compound  system  theory  remark  result
Mg in place of Ga paired with Hf in place of Ga at the 180° domain wall on (21-30) in wurtzite GaN  an IDB* with a kink every 2½ cells, whose step moves those kinks, charge 0, defect at (0.333, 0.667, 0) and (-0.667, -0.333, 0) of the non-polar parent's cell, one defect per 87 Å² of wall  r²SCAN+rVV10  not checked against measurements  highest overall energy barrier for domain-wall motion past the defect in the easier direction 1.273 eV; maximum cumulative energy rise as the domain wall passes the defect, harder direction 1.347 eV; pristine-wall migration barrier for the same area of wall 1.138 eV
Al in place of Hf at the 180° domain wall on (010) in polar orthorhombic (Pca21) Hf0.5Zr0.5O2  with the tetragonal pattern kept and the polar layers in register, cations ordered in planes that alternate along c, at -1% biaxial strain across the polar axis, charge -1, defect at (0, 0, 0) of the non-polar parent's cell, one defect per 53 Å² of wall, wall moving with oxygen staying in its cation tetrahedron  r²SCAN on r²SCAN+rVV10 geometries  not checked against measurements; the wall slides freely from some places; uncorrected for its images' field, which can attract the wall  highest overall energy barrier for domain-wall motion past the defect in the easier direction 0.469 eV; maximum cumulative energy rise as the domain wall passes the defect, harder direction 0.469 eV
Gd in place of Hf at the 180° domain wall on (110) in polar orthorhombic (Pca21) HfO2  with the tetragonal pattern reversed and the polar layers in register, charge -1, defect at (0, 0, 0) of the non-polar parent's cell, one defect per 73 Å² of wall, wall moving with oxygen crossing the cation plane  r²SCAN on r²SCAN+rVV10 geometries  not checked against measurements; depends on the cell's width; uncorrected for its images' field, which can attract the wall  highest overall energy barrier for domain-wall motion past the defect in the easier direction 0.367 eV; maximum cumulative energy rise as the domain wall passes the defect, harder direction 0.425 eV
Y in place of Hf at the 180° domain wall on (010) in polar orthorhombic (Pca21) Hf0.5Zr0.5O2  with the tetragonal pattern kept and the polar layers in register, cations ordered in planes that alternate along c, at -2% biaxial strain across the polar axis, charge -1, defect at (0, 0, 0) of the non-polar parent's cell, one defect per 53 Å² of wall, wall moving with oxygen staying in its cation tetrahedron  r²SCAN+rVV10  not checked against measurements; the wall slides freely from some places; uncorrected for its images' field, which can attract the wall  highest overall energy barrier for domain-wall motion past the defect in the easier direction 0.463 eV; maximum cumulative energy rise as the domain wall passes the defect, harder direction 0.563 eV
Gd_Hf–V_O complex at the 180° (100) domain wall in orthorhombic Pca2_1 Hf0.5Zr0.5O2  tetragonal pattern reversed, polar layers in registry, cation order in alternating planes along c, q = +1, defect at (0, 0, 0) and (0.25, -0.25, 0.25) in fractional coordinates of the non-polar parent cell, CN = 3 O site, 51 Å² of wall per defect, O goes through the cation plane during motion  HSE06 on r²SCAN+rVV10 geometries  not checked against measurements; the wall slides freely from some places; a well on the path isn't counted; uncorrected for its images' field, which can attract the wall  highest overall energy barrier for domain-wall motion past the defect in the easier direction 1.566 eV; maximum cumulative energy rise as the domain wall passes the defect, harder direction 1.600 eV